Computed values

compound & symmetry & functional & remark & result \\
\hline
SnB4S7 & Pmn2_1 & HSE06 & - & 300 K lattice thermal conductivity (LTC) along a from the Peierls–Boltzmann equation using HSE06 3.30 W/mK; κ_lat along the b axis at 300 K from the phonon Boltzmann equation in HSE06 5.53 W/mK; BTE-predicted c-direction phonon thermal conductivity κph at 300 K in HSE06 5.62 W/mK; HSE06 BTE mean free path Λ50 at 50% thermal conductivity accumulation at 300 K 69.6 nm; direction-averaged LTC in the isotopically pure limit at 300 K (phonon BTE at the HSE06 level) 4.95 W/mK; four-phonon scattering rate normalized to the total rate for heat-carrying phonons at 300 K (BTE at the HSE06 level) 7.5 % \\
ZrTiO4 & P2_12_12 & HSE06 & - & 300 K lattice thermal conductivity (LTC) along a from the Peierls–Boltzmann equation using HSE06 3.78 W/mK; κ_lat along the b axis at 300 K from the phonon Boltzmann equation in HSE06 4.24 W/mK; BTE-predicted c-direction phonon thermal conductivity κph at 300 K in HSE06 2.78 W/mK; HSE06 BTE mean free path Λ50 at 50% thermal conductivity accumulation at 300 K 19.7 nm; direction-averaged LTC in the isotopically pure limit at 300 K (phonon BTE at the HSE06 level) 3.62 W/mK; four-phonon scattering rate normalized to the total rate for heat-carrying phonons at 300 K (BTE at the HSE06 level) 13.2 % \\
Cu2In2Se3S & C2 & HSE06 & - & 300 K lattice thermal conductivity (LTC) along a from the Peierls–Boltzmann equation using HSE06 5.94 W/mK; κ_lat along the b axis at 300 K from the phonon Boltzmann equation in HSE06 5.44 W/mK; BTE-predicted c-direction phonon thermal conductivity κph at 300 K in HSE06 5.29 W/mK; HSE06 BTE mean free path Λ50 at 50% thermal conductivity accumulation at 300 K 214.5 nm; direction-averaged LTC in the isotopically pure limit at 300 K (phonon BTE at the HSE06 level) 5.62 W/mK; HSE06 four-phonon scattering fraction for heat-carrying modes at 300 K 16 % \\
CuGa2AsSe2 & I-4m2 & HSE06 & - & 300 K lattice thermal conductivity (LTC) along a from the Peierls–Boltzmann equation using HSE06 9.78 W/mK; κ_lat along the b axis at 300 K from the phonon Boltzmann equation in HSE06 9.78 W/mK; BTE-predicted c-direction phonon thermal conductivity κph at 300 K in HSE06 6.28 W/mK; HSE06 BTE mean free path Λ50 at 50% thermal conductivity accumulation at 300 K 123.9 nm; direction-averaged LTC in the isotopically pure limit at 300 K (phonon BTE at the HSE06 level) 8.73 W/mK; HSE06 four-phonon scattering fraction for heat-carrying modes at 300 K 14 % \\
LaZnAlP2O & Pmn21 & HSE06 & - & 300 K lattice thermal conductivity (LTC) along a from the Peierls–Boltzmann equation using HSE06 5.03 W/mK; κ_lat along the b axis at 300 K from the phonon Boltzmann equation in HSE06 2.37 W/mK; BTE-predicted c-direction phonon thermal conductivity κph at 300 K in HSE06 2.97 W/mK; HSE06 BTE mean free path Λ50 at 50% thermal conductivity accumulation at 300 K 35.5 nm; direction-averaged LTC in the isotopically pure limit at 300 K (phonon BTE at the HSE06 level) 3.47 W/mK; four-phonon scattering rate normalized to the total rate for heat-carrying phonons at 300 K (BTE at the HSE06 level) 10.1 % \\
PdPtS2 & P42/m & HSE06 & - & 300 K lattice thermal conductivity (LTC) along a from the Peierls–Boltzmann equation using HSE06 32.17 W/mK; κ_lat along the b axis at 300 K from the phonon Boltzmann equation in HSE06 32.17 W/mK; BTE-predicted c-direction phonon thermal conductivity κph at 300 K in HSE06 24.47 W/mK; HSE06 BTE mean free path Λ50 at 50% thermal conductivity accumulation at 300 K 184.3 nm; direction-averaged LTC in the isotopically pure limit at 300 K (phonon BTE at the HSE06 level) 32.39 W/mK; four-phonon scattering rate normalized to the total rate for heat-carrying phonons at 300 K (BTE at the HSE06 level) 10.0 % \\
schafarzikite-type NiSb2O4 & - & HSE06 & without scattering by spins & 300 K lattice thermal conductivity (LTC) along a from the Peierls–Boltzmann equation using HSE06 2.59 W/mK; κ_lat along the b axis at 300 K from the phonon Boltzmann equation in HSE06 2.59 W/mK; BTE-predicted c-direction phonon thermal conductivity κph at 300 K in HSE06 4.13 W/mK; direction-averaged LTC in the isotopically pure limit at 300 K (phonon BTE at the HSE06 level) 3.13 W/mK; HSE06 BTE lattice thermal conductivity κL in the best-conducting direction at 300 K 4.13 W/mK \\
AgAl3As2Se2 & P-4m2 & HSE06 & - & 300 K lattice thermal conductivity (LTC) along a from the Peierls–Boltzmann equation using HSE06 4.13 W/mK; κ_lat along the b axis at 300 K from the phonon Boltzmann equation in HSE06 4.13 W/mK; BTE-predicted c-direction phonon thermal conductivity κph at 300 K in HSE06 1.29 W/mK; HSE06 BTE mean free path Λ50 at 50% thermal conductivity accumulation at 300 K 16.5 nm; direction-averaged LTC in the isotopically pure limit at 300 K (phonon BTE at the HSE06 level) 3.20 W/mK; four-phonon scattering rate normalized to the total rate for heat-carrying phonons at 300 K (BTE at the HSE06 level) 22.2 % \\